Calculated properties

NH2* + O* → NH* + OH* over the Mo/Si-terminated (110) face of tetragonal MoSi2 by rev-vdW-DF2 => N-H distance in the transition state (breaking bond) 2.13 Å, H-O distance in the transition state (forming bond) 0.98 Å, magnitude of the transition state's imaginary frequency (rigid slab) 173 cm-1, net Bader charge on the adsorbate in the transition state -2.05 e, zero-point correction to the forward barrier -0.06 eV
SiH2CH3 on Ni/Si-terminated NiSi(111) with preadsorbed acac (1.9 nm⁻²), 1.54 nm² cell, acac: acetylacetonate by r2SCAN+rVV10//rev-vdW-DF2 (remark: the same calculation in rev-vdW-DF2 missed its lab check on clean surfaces; the clean surface's cell may differ in width) => change in adsorption energy from the clean surface (positive if weaker) 0.10 eV
monoclinic HfO2, Si-Ba pair (Si_Hf–Ba_Hf), global-minimum configuration found for each charge state by HSE06 (remark: not checked against measurements) => relaxation volume (charge -2, Fermi level at the valence band top) 10.8 Å³, relaxation volume (charge -2, Fermi level at the conduction band bottom) 10.7 Å³, slope of the formation energy with tensile biaxial strain in the (001) plane (charge -2, Fermi level at the valence band top) -212 meV/%, slope of the formation energy with tensile strain under uniaxial stress along [100] (charge -2, Fermi level at the valence band top) -157 meV/%
stepped Si(001)-(2×1) with nonrebonded SB steps, H-terminated except at the reaction site, reaction Si3H8(g) → SiH(SiH3)2* + H* (dissociative adsorption) at two neighbouring atoms of a step's edge (bare Si and bare Si), cell cross-section 4.73 nm² parallel to the surface by r2SCAN+rVV10 (remark: this method missed its lab check on barriers; a spin crossing wasn't calculated; its electronic state is in doubt) => activation barrier (from the adsorbed state) 0.47 eV, transition-state energy (relative to the separated reactants) 0.00 eV, reverse barrier (from an intermediate) 2.48 eV, overall barrier (largest rise from any state to a later one) 0.47 eV
Ge(100)-p(2×2) (clean, buckled dimers), C atom (bonded to 3 H and C) of intact adsorbed Pt(MeCp)Me3, at a coverage of 0.78/nm² by HSE06 ΔSCF on r2SCAN+rVV10 geometries (remark: its lab check passed, but had no case like this; partly dissociated, with a bond stretched by over 18%; at best metastable, as a reacted form is lower) => core-level C 1s binding energy (from the vacuum level of the adsorbate-free surface, calibrated to one measured line) 289.82 eV
zircon (ZrSiO4), substitutional La impurity at the Zr site (La_Zr), charge +1, spin 1, about C1 symmetry, nucleus: O with 1 Si at 1.66 Å and 2 Zr at 2.20 to 2.30 Å, 2.26 Å from the atom with the most spin by r2SCAN on HSE06 geometries (remark: the defect's images may have set the spin's place) => net spin on the atom (in its Voronoi cell) 0.329 electrons
wurtzite AlN (space group P63mc), As on Al's site, charge -1, 1 unpaired electron by r2SCAN + T-matrix (remark: not checked against measurements; the defect's scattering is probably a little low; a charged defect's resonance can depend on the cell's size; leaves out scattering by the defect's spin or reorientation) => lowest resonant phonon-scattering frequency (sharp or broad, from the scattering phase shifts) 3.2 THz
Pt(CH3)3Cp adsorbed on Si-terminated PtSi(011) (axes b < a < c) precovered with 3.8 CH3 per nm², 1.58 nm² of surface per periodic cell by rev-vdW-DF2 (remark: this method missed its lab check on clean surfaces; it binds differently on the clean surface) => change in adsorption energy from the clean surface (positive if weaker) -0.74 eV
CoSi2 (space group Fm-3m), cleavage fracture on a (111) plane decorated with F_Si substitutional defects, fluorite type, F at 2.05 per nm² (1 per 4 in-plane primitive cells), neutral, cleavage between atomic planes 1.53 Å apart, Si-outermost on each side, F already in the bulk prior to cleaving by r²SCAN => Bader charge of F -0.72 e, shortest F-Co distance 2.252 Å, expansion normal to the sheet -0.01 Å
β-Si3N4(0001) with 6.0 NH2/nm² and 6.0 NH/nm², band of the N-C stretch of CH3 bonded to N (mixed with the N-C stretch of CH2 bonded to C and N; C-C stretch of CH3 bonded to C; the higher in wavenumber of 2 such; one mode per cell) at the reacting site before the step N-Hf(NH2)(NEtMe)2* + NH3 → N-Hf(NH2)2(NEtMe)* + HNEtMe (earlier: Hf(NEtMe)4 binds at N-H and loses NEtMe as HNEtMe, then NH3 replaces the grafted group's NEtMe with NH2, releasing HNEtMe), cell covering 1.5 square nanometres by rev-vdW-DF2 (remark: such values missed their lab check in r2SCAN+rVV10) => harmonic wavenumber 1107 cm-1
α-cristobalite SiO2(101) with a single-silanol density of 4.9 nm⁻², band of the O-H stretch of weakly hydrogen-bonded OH bonded to Si (one mode per cell) at the reacting site after the step O-HfCl3* + MeNH2 → O-HfCl2(NHMe)* + HCl (earlier: HfCl4 binds at O-H and loses Cl as HCl), cell covering 1.6 square nanometres by rev-vdW-DF2 (remark: the product may have lower forms) => mean length of the stretching bonds 0.973 Å
isolated Ir atom on free-standing monolayer h-BN with a four-atom hole (one N and its 3 neighbours) passivated by one H on each of its 6 rim atoms by RPBE on r2SCAN+rVV10 geometries (remark: not checked against measurements) => barrier to pass through the sheet from where it lands 0.34 eV